In2RhMg6 (P-62m, No. 189) / vdW-DF-cx / computed energy gap 0.00 eV
Mg2NaRbP2 (P4mm, No. 99) / HSE06 / computed energy gap 1.91 eV
GaZn2AgTe4 (I-42m, No. 121) / r2SCAN0 / computed energy gap 2.64 eV
Al5P3Se3 (Pmm2, No. 25) / HSE06 / computed energy gap 1.71 eV